## HgBe4SeTe4 (Cm), at 4.5 GPa
GGA-PBEsol results
calculated smallest direct gap: 0.699 eV

## W2MoSe4Te2 (P3m1)
PBE0 results
calculated smallest direct gap: 2.182 eV